La interstitial in a-SiO2, q = 0, ensemble mean over amorphous models, lowest-energy site in each by r2SCAN meta-GGA (remark: this method missed its lab check; a learned potential made the glass) -> d_NN of La 2.18 Å
La interstitial in hydrogenated amorphous silicon nitride (a-SiN:H, 20 at.% H), q = +1, ensemble mean over amorphous models, lowest-energy site in each by r2SCAN meta-GGA (remark: this method missed its lab check; the glass is a bond-switching model; the guest binds to a flaw of the glass in some cells) -> d_NN of La 2.42 Å
La interstitial in a-AlN, q = +2, ensemble mean over amorphous models, lowest-energy site in each by r2SCAN meta-GGA (remark: this method missed its lab check; a learned potential made the glass; charge or spin leaves the guest in some cells) -> d_NN of La 2.38 Å
cubic Si (silicon) in Fd-3m, interstitial lanthanum atom at a 90° Shockley partial dislocation, Burgers vector 1/6⟨112⟩, line along ⟨110⟩, glide plane (111), core structure: glide set, with the double-period reconstruction, one defect per 15.4 Å of line by r2SCAN meta-GGA -> nearest-neighbour distance of La in the bulk, charge state +1 2.91 Å, Löwdin partial charge of La in the bulk for the +1 charge state 0.60 e
single La impurity in hydrogenated a-SiC with 42% H, q = +3, ensemble mean over amorphous models, lowest-energy site in each by r2SCAN meta-GGA (remark: this method missed its lab check; the glass is a bond-switching model) -> d_NN of La 2.17 Å
interstitial La in organosilicate glass (SiCOH) with a CH3/Si ratio of 2/3, q = +2, ensemble mean over amorphous models, lowest-energy site in each by r2SCAN meta-GGA (remark: this method missed its lab check; the glass is a bond-switching model) -> d_NN of La 2.52 Å
one additional La atom in an amorphous SiOₓ network with x = 1.5, q = 0, ensemble mean over amorphous models, lowest-energy site in each by r2SCAN meta-GGA (remark: this method missed its lab check; the glass is a bond-switching model) -> d_NN of La 2.12 Å
La interstitial in a-Si3N4, q = 0, ensemble mean over amorphous models, lowest-energy site in each by r2SCAN meta-GGA (remark: this method missed its lab check; a learned potential made the glass; the guest binds to a flaw of the glass in some cells; charge or spin leaves the guest in some cells) -> d_NN of La 2.44 Å
hexagonal Hf (hafnium) in P6_3/mmc, La_Hf at the (0001) I2 stacking fault by r2SCAN meta-GGA -> nearest-neighbour distance of La at the site closest to the fault plane 3.233 Å, nearest-neighbor distance of La far from the fault 3.219 Å, V_rel (far from the fault) 9.6 Å³
single La interstitial in H-free a-SiOC containing 9% C, q = 0, ensemble mean over amorphous models, lowest-energy site in each by r2SCAN meta-GGA (remark: this method missed its lab check; the glass is a bond-switching model) -> d_NN of La 2.21 Å
single La impurity in OSG (SiCOH) with a CH3/Si ratio of 1, q = +2, ensemble mean over amorphous models, lowest-energy site in each by r2SCAN meta-GGA (remark: this method missed its lab check; the glass is a bond-switching model) -> d_NN of La 2.52 Å
isolated La atom dissolved in sp²-bonded a-BN, q = +1, ensemble mean over amorphous models, lowest-energy site in each by r2SCAN meta-GGA (remark: this method missed its lab check; the glass is a bond-switching model) -> d_NN of La 2.39 Å